First-principles data

Formula	System	Theory	Remark	Total cross section for ionization by electron impact at 10 eV [Å²]	Total cross section for ionization by electron impact at 12 eV [Å²]	Total cross section for ionization by electron impact at 15 eV [Å²]	Total cross section for ionization by electron impact at 20 eV [Å²]	Total cross section for ionization by electron impact at 30 eV [Å²]	Total cross section for ionization by electron impact at 50 eV [Å²]
gaseous BCl(OMe)	name: chloro(methoxo)boron	binary-encounter-Bethe (BEB) theory on G0W0 levels//ωB97X-D3(BJ)	not checked against measurements	0.142	0.341	1.25	3.31	6.43	9.11